RPBE on r2SCAN geometries predicts that Sb diffusion by exchange with a vacancy in hexagonal Ta₂AlC (space group P6₃/mmc, No. 194) (on Al's site, paired with a vacancy of Al) (remark: the same calculation in r2SCAN missed its lab check) has an activation energy of diffusion at a fixed vacancy concentration of 0.25 eV. optB86b-vdW on r2SCAN geometries predicts that Hf diffusion by exchange with a vacancy in tetragonal Ru₂Al₃ (space group I4/mmm, No. 139) (starting from Hf on Ru's site and a vacancy of Ru, whose lowest pair has Hf moved to Al's site) (remark: the same calculation in r2SCAN missed its lab check; an upper bound) has an activation energy of diffusion at a fixed vacancy concentration of 2.76 eV. PBEsol on r2SCAN geometries gives La diffusion by exchange with a vacancy in hexagonal Ti₂AlC (space group P6₃/mmc, No. 194) (on Al's site, paired with a vacancy of Al) (remark: the same calculation in r2SCAN missed its lab check) an activation energy of diffusion at a fixed vacancy concentration of 0.34 eV. r²SCAN predicts that Bi migration by the vacancy mechanism in Ta2C (space group P-3m1) (on Ta's site, paired with a vacancy of Ta) (remark: this method missed its lab check) has an activation energy of diffusion at a fixed vacancy concentration of 2.74 eV. RPBE on r2SCAN geometries predicts that Mn diffusion by exchange with a vacancy in cubic NbC (space group Fm3̄m, No. 225) (on C's site, paired with a vacancy of C) (remark: the same calculation in r2SCAN missed its lab check; the ideal crystal is unstable in this method) has an activation energy of diffusion at a fixed vacancy concentration of 1.66 eV. RPBE on r2SCAN geometries gives Be diffusion by exchange with a vacancy in hexagonal WC (space group P6̄m2, No. 187) (on W's site, paired with a vacancy of W) (remark: the same calculation in r2SCAN missed its lab check; may not be converged with the cell's size) an activation energy of diffusion at a fixed vacancy concentration of 2.28 eV. optB86b-vdW on r2SCAN geometries predicts that Au diffusion by exchange with a vacancy in orthorhombic RhSi (space group Pnma, No. 62) (on Rh's site, paired with a vacancy of Rh, axes b < a < c) (remark: the same calculation in r2SCAN missed its lab check; an upper bound) has an activation energy of diffusion at a fixed vacancy concentration of 2.63 eV. optB86b-vdW on r2SCAN geometries gives Mo diffusion by exchange with a vacancy in hexagonal HfB₂ (space group P6/mmm, No. 191) (on Hf's site, paired with a vacancy of Hf) (remark: the same calculation in r2SCAN missed its lab check; may not be converged with the cell's size; a lower path may be missing) an activation energy of diffusion at a fixed vacancy concentration of 6.06 eV. r²SCAN gives Ni migration by the vacancy mechanism in TiSi2 (space group Cmcm) (on Ti's site, paired with a vacancy of Ti, axes a < c < b) (remark: this method missed its lab check) an activation energy of diffusion at a fixed vacancy concentration of 3.74 eV. PBEsol on r2SCAN geometries gives Ag diffusion by exchange with a vacancy in cubic RuSi (space group Pm3̄m, No. 221) (on Si's site, paired with a vacancy of Si) (remark: the same calculation in r2SCAN missed its lab check; may not be converged with the cell's size) an activation energy of diffusion at a fixed vacancy concentration of 2.71 eV. optB86b-vdW on r2SCAN geometries gives Os diffusion by exchange with a vacancy in cubic TaC (space group Fm3̄m, No. 225) (on Ta's site, paired with a vacancy of Ta) (remark: the same calculation in r2SCAN missed its lab check) an activation energy of diffusion at a fixed vacancy concentration of 4.50 eV. PBEsol on r2SCAN geometries predicts that Mg migration by the vacancy mechanism in MoN (space group Pnma) (on Mo's site, paired with a vacancy of Mo, axes b < c < a) (remark: the same calculation in r2SCAN missed its lab check; the perfect host can distort, which makes this less sure; a structure wasn't relaxed in its final electronic state) has an activation energy of diffusion at a fixed vacancy concentration of 2.94 eV. PBEsol on r2SCAN geometries gives Rh diffusion by exchange with a vacancy in trigonal Ni₂Al₃ (space group P3̄m1, No. 164) (on Ni's site, paired with a vacancy of Ni) (remark: the same calculation in r2SCAN missed its lab check) an activation energy of diffusion at a fixed vacancy concentration of 2.62 eV. PBEsol on r2SCAN geometries predicts that Rh diffusion by exchange with a vacancy in hexagonal Ti₃SiC₂ (space group P6₃/mmc, No. 194) (on Si's site, paired with a vacancy of Si) (remark: the same calculation in r2SCAN missed its lab check; a lower path may be missing) has an activation energy of diffusion at a fixed vacancy concentration of 0.77 eV. optB86b-vdW on r2SCAN geometries predicts that Au migration by the vacancy mechanism in NiSi2 (space group Fm-3m) (on Si's site, paired with a vacancy of Si) (remark: the same calculation in r2SCAN missed its lab check) has an activation energy of diffusion at a fixed vacancy concentration of 1.44 eV. RPBE on r2SCAN geometries predicts that Sb diffusion by exchange with a vacancy in orthorhombic Mo₂C (space group Pbcn, No. 60) (on Mo's site, paired with a vacancy of Mo, axes a < c < b) (remark: the same calculation in r2SCAN missed its lab check) has an activation energy of diffusion at a fixed vacancy concentration of 2.00 eV.